First-principles data

compound  space group  system  functional  result
In6P2As3Sb  P3m1, #156  nitrogen substitutional on phosphorus (N_P) (site 1 of 2), 1 in 6  PET-MAD-S 1.6 (machine-learned potential)  substitution energy 1.48 eV
Sc2In2GaN5  C2/m, #12  (100) surface plane, 9.2 Å film  r²SCAN  work function 5.22 eV